Simulation summary

Compound & Space group & Functional & Result \\
\hline
Ni4Se5O19 & Amm2, #38 & r²SCAN+U+rVV10 & max. atomic moment 1.72 Bohr magnetons; saturation magnetic polarisation Js 0.00 T; energy change from FM to the most stable non-FM ordering -9 meV per magnetic atom \\
Pt5Ni2Co2 & I4/mmm, #139 & r²SCAN & modulus of elasticity in shear 100 GPa; Young modulus 262 GPa \\